Calculated properties

According to DFT (LDA), a neutral vacancy on the Y sublattice (V_Y) in a sheet of yttrium triiodide (YI₃) (32-atom cell) (remark: doubtful) has a workfunction of 6.1 eV.
According to DFT-r2SCAN, Cd₄HgO₅(100) (No. 12) (19.3 Å film) (remark: doubtful) has a workfunction of 4.8 eV.
According to DFT-HSE06, AgCuAl₃(110) (No. 107) (7.9 Å film) has a workfunction of 4.4 eV.
At the DFT-PBEsol level, the (111) surface of Rh3Ni (Pm-3m) (4.3 Å film) shows a workfunction of 5.2 eV.
At the DFT-PBEsol level, Mn₅Co(101̄0) (No. 189) (3.7 Å film) (remark: doubtful) shows a workfunction of 4.1 eV.
At the r2SCAN+rVV10 level, MnFe₂Ni₂(0001) (No. 166) (12.0 Å film) shows a workfunction of 4.6 eV.
According to DFT-HSE06, the (100) surface of SrAgZn2In (Imm2) (6.5 Å film) has a workfunction of 3.4 eV.
According to DFT-r2SCAN, the (110) surface of Zr4AuIn3 (P4/mmm) (6.6 Å film) has a workfunction of 3.9 eV.